Computed values

With MACE-MPA-0 (machine-learned potential), we obtain for MgCo₂O₃ (space group No. 156) an elastic modulus C44 of 47.88 GPa.
Calculations on AuGaO₃ (space group No. 15) with PBEsol yield a density of 8.741 g/cm³, an average nearest-neighbour interatomic distance of 1.980 angstrom, a lattice parameter a of 3.949 angstrom, a b of 10.41 angstrom, a lattice constant c of 6.040 angstrom and a β angle of the conventional unit cell of 105.7 °.
With PBE, we obtain for SiGe (space group No. 8) a ΔEf of 0.02 eV per atom.
Calculations on WMoSeTe₃ (space group No. 156) (biaxially strained by +2.4% in the (0001) plane, cell otherwise fixed) with PBE0@PBE yield a computed minimum direct energy gap of 1.679 eV.